Simulation summary

r²SCAN gives ZnSmPO (P4/nmm, no. 129) (remark: 4f moments left out) a magnetic moment of 0.00 μB/atom.

r²SCAN+rVV10 gives Li13Ta4O16F (I4/m) a magnetic moment of 0.00 μB/atom.

PBE gives K3Na2AlO4 (P42/nnm) a magnetic moment of 0.00 μB/atom.

r²SCAN+rVV10 predicts that BiCa₂I (I4₁/amd, no. 141) has a magnetic moment of 0.00 μB/atom.

optB86b-vdW predicts that TiTeSe₄ (Cmcm, no. 63) has a magnetic moment of 0.00 μB/atom.

r²SCAN predicts that PtRb₂H₆ (P6₃mc, no. 186) has a magnetic moment of 0.00 μB/atom.

r²SCAN predicts that W₂Tb₂Si₂C (C2/m, no. 12) (remark: 4f moments left out) has a magnetic moment of 0.00 μB/atom.

r²SCAN+rVV10 gives Na₂B₃N₃Se (P321, no. 150) a magnetic moment of 0.00 μB/atom.